Relaxed structures from a DFT study of an ordered monolayer of the thiol C6H6S (R-SH → RS* + ½ H2, R = phenyl) on bare RuAl(110)

They can include metastable forms, forms that only their symmetry keeps from distorting, and reference structures, such as a clean host or a free molecule. Many lattices were held, and may come from another functional. Learned potentials proposed many of the starting structures, and made any amorphous part.

A slab (16 Al, 12 C, 10 H, 16 Ru and 2 S atoms), relaxed in rev-vdW-DF2 with the first 16 atoms held:
56
Lattice="-8.9303 4.2098 0 -2.9768 -4.2098 0 0 0 30" pbc="T T F"
Ru -5.954 -2.105 1
Ru -2.977 -2.105 1
Al -10.419 0 1
Al -7.442 0 1
Al -4.465 0 1
Al -1.488 0 1
Ru -8.93 2.105 1
Ru -5.954 2.105 1
Al -4.465 -2.105 3.105
Al -1.488 -2.105 3.105
Ru -8.93 0 3.105
Ru -5.954 0 3.105
Ru -2.977 0 3.105
Ru 0 0 3.105
Al -7.442 2.105 3.105
Al -4.465 2.105 3.105
Ru -5.955 -2.099 5.211
Ru -2.976 -2.096 5.212
Al -10.421 0.007 5.163
Al -4.469 0.006 5.162
Ru -8.931 2.111 5.211
Ru -5.953 2.115 5.213
Al -7.439 0.006 5.262
Al -1.486 0.006 5.259
Al -4.461 -2.092 7.283
Al -10.421 2.076 7.299
Al -7.435 2.122 7.286
Al -4.466 2.079 7.299
Ru -8.957 -0.01 7.418
Ru -5.916 -0.03 7.426
Ru -3.007 -0.014 7.413
Ru -8.893 4.178 7.422
S -7.431 0.143 9.179
S -1.482 0.102 9.172
C -1.693 -1.167 10.426
C -7.656 -1.13 10.425
H -3.823 -0.881 10.422
H -5.609 -1.801 10.452
H -9.741 -0.633 10.592
H -8.525 2.592 10.63
C -6.587 -1.875 10.928
C -2.986 -1.385 10.913
C -8.925 -1.23 11.006
C -9.524 2.431 11.036
C -3.179 -2.209 12.02
C -3.82 1.486 12.017
C -9.731 1.601 12.139
C -6.14 2.147 12.106
H -4.185 -2.361 12.41
H -3.001 0.875 12.397
C -2.088 -2.824 12.637
H -8.885 1.09 12.603
C -5.079 1.394 12.613
H -7.122 2.097 12.579
H -11.172 0.73 13.498
H -5.234 0.731 13.468

A slab (16 Al, 12 C, 10 H, 16 Ru and 2 S atoms), relaxed in rev-vdW-DF2 with the first 16 atoms held:
56
Lattice="-8.9303 4.2098 0 -2.9768 -4.2098 0 0 0 30" pbc="T T F"
Ru -5.954 -2.105 1
Ru -2.977 -2.105 1
Al -10.419 0 1
Al -7.442 0 1
Al -4.465 0 1
Al -1.488 0 1
Ru -8.93 2.105 1
Ru -5.954 2.105 1
Al -4.465 -2.105 3.105
Al -1.488 -2.105 3.105
Ru -8.93 0 3.105
Ru -5.954 0 3.105
Ru -2.977 0 3.105
Ru 0 0 3.105
Al -7.442 2.105 3.105
Al -4.465 2.105 3.105
Ru -5.955 -2.098 5.211
Ru -2.976 -2.096 5.212
Al -10.421 0.007 5.164
Al -4.469 0.006 5.162
Ru -8.93 2.112 5.212
Ru -5.953 2.116 5.214
Al -7.438 0.007 5.262
Al -1.486 0.006 5.259
Al -4.462 -2.093 7.281
Al -10.422 2.076 7.3
Al -7.434 2.124 7.286
Al -4.465 2.08 7.301
Ru -8.956 -0.008 7.419
Ru -5.915 -0.029 7.429
Ru -3.008 -0.016 7.413
Ru -8.893 4.179 7.422
S -1.484 0.106 9.173
S -7.43 0.161 9.181
H -5.629 -1.82 10.424
C -1.693 -1.158 10.431
C -7.661 -1.106 10.43
H -3.829 -0.921 10.393
H -9.732 -0.566 10.629
H -8.519 2.651 10.669
C -6.601 -1.876 10.914
C -2.988 -1.403 10.9
C -8.923 -1.181 11.03
C -9.52 2.47 11.063
C -3.178 -2.223 12.011
C -3.837 1.484 12.002
C -6.139 2.198 12.131
C -9.723 1.647 12.172
H -4.187 -2.4 12.385
H -3.025 0.854 12.368
C -5.088 1.418 12.618
H -7.114 2.168 12.618
C -2.083 -2.805 12.651
H -8.873 1.161 12.654
H -11.165 0.752 13.514
H -5.244 0.755 13.472

A slab (16 Al, 12 C, 10 H, 16 Ru and 2 S atoms), relaxed in rev-vdW-DF2 with the first 16 atoms held:
56
Lattice="-5.9535 4.2098 0 -5.9535 -4.2098 0 0 0 30" pbc="T T F"
Ru -5.954 -2.105 1
Ru -2.977 -2.105 1
Al -10.419 0 1
Al -7.442 0 1
Al -4.465 0 1
Al -1.488 0 1
Ru -5.954 2.105 1
Ru -2.977 2.105 1
Al -7.442 -2.105 3.105
Al -4.465 -2.105 3.105
Ru -8.93 0 3.105
Ru -5.954 0 3.105
Ru -2.977 0 3.105
Ru 0 0 3.105
Al -7.442 2.105 3.105
Al -4.465 2.105 3.105
Ru -5.96 -2.127 5.214
Ru -2.978 -2.106 5.201
Al -10.411 0.006 5.249
Al -7.434 0.007 5.196
Al -4.473 -0.002 5.187
Al -1.491 -0.004 5.246
Ru -5.946 2.135 5.219
Ru -2.976 2.103 5.19
Al -4.467 -2.08 7.28
Al -7.45 -2.041 7.271
Ru -5.937 -0.005 7.295
Al -7.448 2.047 7.277
Al -4.444 2.046 7.263
Ru -8.96 -0.023 7.405
Ru -2.947 -0.032 7.387
Ru -5.956 4.177 7.673
S -10.235 -0.201 9.325
S -1.71 0.411 9.262
H -6.029 1.571 9.659
H -3.405 -1.823 10.12
C -5.286 1.619 10.465
C -4.311 2.621 10.472
C -1.78 -0.558 10.762
C -2.732 -1.562 10.941
C -9.339 -1.524 11.525
H -8.563 -0.754 11.514
H -6.127 -0.069 11.5
C -5.354 0.705 11.517
H -6.162 -3.584 11.662
C -0.936 -0.177 11.816
C -8.785 2.013 12.181
H -9.54 1.235 12.326
C -4.467 0.797 12.589
C -3.475 1.783 12.584
C -6.987 3.384 13.044
C -7.936 2.373 13.23
H -4.533 0.092 13.42
H -2.758 1.844 13.406
H -6.315 3.664 13.859
H -8.014 1.868 14.196

A slab (16 Al, 12 C, 10 H, 16 Ru and 2 S atoms), relaxed in rev-vdW-DF2 with the first 16 atoms held:
56
Lattice="5.9535 0 0 0 8.4196 0 0 0 30" pbc="T T F"
Al 1.488 0 1
Al 4.465 0 1
Ru 0 2.105 1
Ru 2.977 2.105 1
Al 1.488 4.21 1
Al 4.465 4.21 1
Ru 0 6.315 1
Ru 2.977 6.315 1
Ru 0 0 3.105
Ru 2.977 0 3.105
Al 1.488 2.105 3.105
Al 4.465 2.105 3.105
Ru 0 4.21 3.105
Ru 2.977 4.21 3.105
Al 1.488 6.315 3.105
Al 4.465 6.315 3.105
Ru 0.015 2.102 5.174
Ru 2.956 2.118 5.219
Al 4.475 4.225 5.241
Ru 0.002 6.331 5.211
Ru 2.977 6.31 5.249
Al 1.488 8.417 5.238
Al 4.456 8.419 5.215
Al 1.495 4.213 5.255
Al 4.489 2.145 7.07
Al 1.472 6.163 7.226
Al 4.48 6.325 7.239
Al 1.452 2.149 7.255
Ru 5.938 4.208 7.449
Ru 5.932 0.019 7.54
Ru 2.915 0.015 7.555
Ru 3.042 4.176 7.703
S 4.436 0.849 9.096
C 4.266 2.684 9.228
S 1.444 7.649 9.212
C 5.518 3.422 9.448
C 3.97 5.344 9.449
C 5.36 4.84 9.491
H 3.84 6.425 9.58
C 2.981 3.148 9.668
C 2.84 4.55 9.839
H 2.202 2.441 9.958
H 0.346 2.916 10.021
H 0.133 5.464 10.018
H 1.943 4.994 10.265
C 1.222 8.243 10.901
H 5.205 7.341 11.002
H 3.178 0.715 11.17
C 0.021 7.891 11.544
C 2.221 0.48 11.633
C 5.766 8.23 12.88
C 1.999 0.82 12.971
H 4.826 7.948 13.359
H 2.786 1.342 13.522
C 0.796 0.498 13.598
H 0.629 0.765 14.643

A slab (20 Al, 12 C, 10 H, 20 Ru and 2 S atoms), relaxed in rev-vdW-DF2 with the first 20 atoms held:
64
Lattice="2.9768 8.4196 0 -5.9535 4.2098 0 0 0 30" pbc="T T F"
Ru -2.977 2.105 1
Ru 0 2.105 1
Al -4.465 4.21 1
Al -1.488 4.21 1
Al 1.488 4.21 1
Ru -2.977 6.315 1
Ru 0 6.315 1
Al -1.488 8.42 1
Al 1.488 8.42 1
Ru -2.977 10.524 1
Ru 0 0 3.105
Al -1.488 2.105 3.105
Ru -2.977 4.21 3.105
Ru 0 4.21 3.105
Al -4.465 6.315 3.105
Al -1.488 6.315 3.105
Al 1.488 6.315 3.105
Ru -2.977 8.42 3.105
Ru 0 8.42 3.105
Al -1.488 10.524 3.105
Ru -2.973 2.107 5.194
Ru -0.002 2.113 5.197
Al -4.464 4.223 5.229
Al -1.505 4.208 5.241
Ru -2.979 6.317 5.228
Ru 0.004 6.305 5.19
Al -4.451 8.417 5.242
Al 1.485 8.409 5.216
Ru -2.984 10.499 5.218
Al -1.478 8.405 5.256
Al -1.496 6.352 7.211
Al -1.464 10.475 7.156
Al -1.495 2.039 7.271
Al 1.47 6.341 7.273
Al -4.484 6.355 7.271
Ru -5.887 4.234 7.35
Ru -0.08 4.207 7.364
Ru -0.014 8.408 7.47
Ru -2.964 4.179 7.634
Ru -3.026 8.399 7.586
S -4.637 3.565 9.192
S -1.25 4.297 9.323
C -1.73 10.214 9.424
C -2.057 7.448 9.473
C -0.684 7.982 9.541
C -0.523 9.397 9.495
C -3.039 9.657 9.591
H -2.158 6.385 9.702
C -3.205 8.255 9.747
H 2.084 6.129 9.805
H 0.349 1.882 9.943
H 0.372 9.852 9.913
H 0.059 7.378 10.074
H -4.134 7.843 10.142
C -1.251 3.13 10.678
C -0.357 2.057 10.759
C -2.172 3.354 11.716
H -2.854 4.207 11.657
C -0.412 1.186 11.85
H -5.677 4.547 11.893
C -2.222 2.48 12.8
C -1.349 1.388 12.866
H -2.949 2.649 13.598
H 1.581 9.121 13.714
